{"formula": "substitutional Se on Si site 10 (7 Ti and 2 Si neighbors) in the film of the amorphous Ti0.50Si0.50/Si contact (sample 21)", "xc": "PET-MAD (a learned potential, unrelaxed)", "segregation energy from the bulk [eV]": -0.822}
{"formula": "S_Si at the a-Ti0.50Si0.50/Si contact (plane 2, site 1, 4 Si neighbours, sample 23)", "xc": "r2SCAN (VASP, relaxed)", "segregation energy from the bulk [eV]": -0.992, "shift of the electron barrier [eV]": -0.384, "volume added by the dopant [Å³]": 0.369}
{"formula": "wide sample 3 of the Si0.5Ge0.5/amorphous Ti0.50(Si,Ge)0.50 interface with S in place of Si at site 3 of layer 4 (surrounded by 2 Ge and 2 Si)", "xc": "r2SCAN (VASP, relaxed)", "segregation energy from the bulk [eV]": -1.20, "shift of the electron barrier [eV]": -0.303, "volume added by the dopant [Å³]": 2.73}
{"formula": "As for Si in plane 3 (site 1, with 4 Si as neighbours) at a contact of amorphous Ti0.50Si0.50 on Si, sample 14", "xc": "r2SCAN (VASP, relaxed)", "segregation energy from the bulk [eV]": -0.318, "shift of the electron barrier [eV]": -0.123, "volume added by the dopant [Å³]": 6.26}